OH-terminated α-cristobalite SiO2(101) with 4.9 single Si-OH groups per nm², band of the bend of OH bonded to Si (mixed with the Si-O stretch of OH bonded to Si; motion of the slab's own bonds; one mode per cell) at the reacting site after the step Hf-O-H* + SiMe3(NMe2) → Hf-O-SiMe3* + HNMe2 (earlier: HfCl4 binds at O-H and loses Cl as HCl, then H2O replaces the grafted group's Cl with OH, releasing HCl (three times)), 1.6 nm² supercell / PBEsol (remark: not checked against measurements; another conformer than in r2SCAN+rVV10; a dipole slope is far from the other methods'; the product may have lower forms; rough, from few k-points) / in-plane IR intensity per cell (x + y) 60 km/mol
β-Si3N4(0001) surface terminated with 6.0 NH2 and 6.0 NH per nm², band of the N-H stretch of weakly hydrogen-bonded NH2 bonded to Si (one mode per cell) at the reacting site before the step N-HfCl2(NH2)* + NH3 → N-HfCl(NH2)2* + HCl (earlier: HfCl4 binds at N-H and loses Cl as HCl, then NH3 replaces the grafted group's Cl with NH2, releasing HCl), 1.5 nm² supercell / rev-vdW-DF2 (remark: not checked against measurements) / IR intensity per cell from the dynamic dipole normal to the surface 16 km/mol
OH-terminated amorphous InGaZnO4 (6.9 OH nm⁻²), band of the Ga-O stretch of OH bonded to Ga (the higher in wavenumber of 2 such; one mode per cell) at the reacting site before the step O-H* + SiMe3(NMe2) → O-SiMe3* + HNMe2, 1.2 nm² supercell / PBEsol (remark: not checked against measurements; one small patch, and a learned potential made the glass) / IR intensity per cell from the dynamic dipole normal to the surface 21 km/mol
hydroxylated m-HfO2(001) (7.6 μ-OH per nm²), band of the antisymmetric Hf-O stretch of OH bonded to two Hf (one mode per cell) at the reacting site after the step O-H* + O-MoO2Cl* → (O)2MoO2* + HCl (earlier: MoO2Cl2 binds at O-H and loses Cl as HCl), 1.1 nm² supercell / PBEsol (remark: not checked against measurements; the product may have lower forms; less sure, as it couples to atoms that were held) / IR intensity per cell from the dynamic dipole normal to the surface 0.7 km/mol
clean Si(001)-2×1, band of the bend of OH bonded to Ge (one mode per cell) at the reacting site after the step H2O(g) → OH* + H* (at neighbouring atoms of two dimers in one row (bare Ge and bare Ge)), 2.4 nm² cell / PBEsol (remark: not checked against measurements; the product may have lower forms; rough, from few k-points) / in-plane IR intensity per cell (x + y) 13 km/mol
Ge(100)-(2×1) surface made up of H–Ge–Ge–OH dimers with all OH groups on one side of the row, band of the torsion of OH bonded to Ge (2 modes per cell), 1.3 nm² supercell / r2SCAN+rVV10 (remark: not checked against measurements) / IR intensity per cell from the dynamic dipole normal to the surface 14 km/mol
bare Ir(111), band of the bend of CH bonded to two C and Ru (mixed with the C-C stretch of CH bonded to two C and Ru; the 3rd highest in wavenumber of 5 such; 5 modes per cell) at the reacting site after the step Ru(EtCp)2 → C14H17Ru* + H* (Ru(EtCp)2 dissociates at a C-H bond of an ethyl's CH3), 1.0 nm² cell / rev-vdW-DF2 (remark: not checked against measurements; the product may have lower forms) / IR intensity per cell from the dynamic dipole normal to the surface 2.9 km/mol